Calculated properties

[r2SCAN+rVV10] orthorhombic K2Li2Be3F10 (space group P21212, #18): lowest optical vibration at Γ = 50 cm⁻¹, highest vibration at Γ, with the longitudinal shift = 982 cm⁻¹
[r2SCAN+rVV10] beta-SnSe (space group Cmcm): lowest optical vibration at Γ = -66 cm⁻¹, highest vibration at Γ, with the longitudinal shift = 195 cm⁻¹
[r2SCAN+rVV10] CsTlBi2S4 (space group R-3m): lowest optical vibration at Γ = 28 cm⁻¹, highest vibration at Γ, with the longitudinal shift = 264 cm⁻¹, mean frequency of the polar vibrations = 65 cm⁻¹